orthorhombic B3N3H6Cl6 (space group Pnma) was studied in r2SCAN+rVV10, where its ΔE(VB1–VB2) equals 0.00 eV.
rhombohedral Au3SbTe (space group R3m) was studied in r2SCAN+rVV10, where its plasma frequency ωp equals 1.10 eV, its rms electron group velocity at EF equals 5.02 ×10⁵ m/s, its figure of merit ρ0λ equals 291 ×10⁻¹⁶ Ω m², its minimum plasma frequency equals 0.49 eV, its maximum plasma energy ħω_p equals 1.77 eV and its product of resistivity and electron mean free path along the most favourable axis equals 132 ×10⁻¹⁶ Ω m².
Mg2GeSiN4 (space group Pmn21) was studied in r²SCAN, where its mean Mg Bader volume equals 5.1 Å³, its mean Ge Bader volume equals 8.8 Å³, its mean Si Bader volume equals 3.3 Å³ and its mean N Bader volume equals 16.6 Å³.
Within r²SCAN, rhombohedral Y2Co3Ni (space group R-3m) is found to have a Vzz at the Ni nucleus of -4.95 ×10²¹ V/m², an EFG asymmetry parameter η at the Ni site of 0.00, a magnitude of e²qQ/h at the Ni site of 19.4 MHz and a highest zero-field quadrupole resonance frequency of the Ni nuclei of 9.70 MHz.